clean Si(001)-2×1, reaction SiH2I2(g) → SiH2I* + I* (dissociative adsorption; the two halves go to neighbouring atoms of two dimers in one row) at whichever two nearby dimer atoms give the lowest path (bare Si and bare Si), 2.36 nm² cell | r2SCAN+rVV10 | zero-point correction to the activation barrier (from the adsorbed state): -0.01 eV | zero-point correction to the transition-state energy (relative to the separated reactants): 0.00 eV | zero-point correction to the adsorption energy before reaction: 0.01 eV
α-cristobalite SiO$_{2}$(101) surface with 4.9 single silanols/nm², etch step (*O)3Si(OCH3) + HF(g) → (*O)3SiF + CH3OH(g) (HF replacing OCH3), A$_{cell}$ = 1.63 nm² | r2SCAN+rVV10 | zero-point correction to the activation barrier (from the adsorbed state): 0.01 eV | zero-point correction to the transition-state energy (relative to the separated reactants): 0.10 eV | zero-point correction to the adsorption energy before reaction: 0.09 eV | zero-point correction to the reaction energy (from the separated reactants to the separated products): 0.06 eV